Computed values

We ran DFT-r2SCAN on a regular Si-Si bond near the interface of nitrided SiO2 on Si(001) (1.1 Å into the Si from interface 2, at a site bonded to 1 O + 3 Si) (remark: one site in one model; shallow levels aren't counted) and found that its stable charge across the gap of Si is 0.00 e.
When the reaction C5H7O2* + H2 → Hacac + H* at a full inhibitor layer of acetylacetone (enol) (bound by Hacac + OH* → C5H7O2* + H2O; 2.8 per nm²) on OH-covered wurtzite CoO(0001) (5.7 bridging OH/nm²) as a model for the native oxide on Co (1.40 nm² supercell) is calculated with rev-vdW-DF2//r²SCAN+rVV10 (remark: r2SCAN+rVV10 missed its lab check on layers' densities and losses; a higher saddle may lie on the way; this method nearly closes the oxide's gap), the activation barrier (from the adsorbed state) is 1.19 eV and the transition-state energy (relative to the separated reactants) is 1.09 eV.
We ran DFT-r2SCAN on a Zn atom (bonded to 4 O; 3.49 Å from the defect) at an O vacancy holding one H (charge +1; as H on metal; the missing O was bonded to 2 In, 1 Ga and 1 Zn; nearest metals Ga at 1.7 Å, Zn at 2.0 Å, In at 2.6 Å, In at 2.9 Å and Ga at 3.2 Å) in a-InGaZnO4 (low density, 5.53 g/cc) (remark: not checked against measurements; a learned potential made the glass; without the cell's charged background, about 0.2 eV higher per unit of positive charge; with the core hole its sign may differ) and found that its initial-state Zn 1s binding-energy shift (relative to its element's mean in the defect-free film) is 0.03 eV and its initial-state Zn 1s binding-energy shift (relative to the same atom without the defect) is 0.05 eV.
When TaCl5(ads) → TaCl4(ads) + Cl(ads) on Al-terminated Al3Ta(110) is calculated with rev-vdW-DF2 (remark: the program warned about an electronic state), the Ta-Cl distance in the transition state (breaking bond) is 3.08 Å, the magnitude of the transition state's imaginary frequency (rigid slab) is 59 cm-1, the net Bader charge on the adsorbate in the transition state is -2.20 e and the zero-point correction to the forward barrier is -0.01 eV.